Computed values

Within Boltzmann equation in r2SCAN+U, CaCoF6 (space group R-3, rhombohedral) (remark: without scattering by spins) is found to have a ratio of the lattice thermal conductivity in r2SCAN+U at 300 K in the best direction to that in the worst of 1.44, a lattice thermal conductivity in r2SCAN+U at 300 K in the worst direction of 1.54 W/(m K) and a mean lattice thermal conductivity at 300 K by the Boltzmann equation in r2SCAN+U of 1.76 W/(m K).
Within Boltzmann equation in r2SCAN+U, AgCoF6 (space group P-1, triclinic) (remark: without scattering by spins) is found to have a ratio of the lattice thermal conductivity in r2SCAN+U at 300 K in the best direction to that in the worst of 3.31, a lattice thermal conductivity in r2SCAN+U at 300 K in the worst direction of 1.71 W/(m K) and a mean lattice thermal conductivity at 300 K by the Boltzmann equation in r2SCAN+U of 3.86 W/(m K).